Q: What does r²SCAN give for orthorhombic CeAuAl [Pnma, no. 62]?
A: The nearest neighbours (Au–Al) is 2.67 Å and the nearest neighbours (Ce–Au) is 3.11 Å.

Task: estimate the r²SCAN result for monoclinic K2Os3WO12 [Cm, no. 8].
Answer: nearest neighbours (W–O) 1.82 Å, nearest neighbours (Os–O) 1.87 Å and nearest neighbours (K–O) 2.79 Å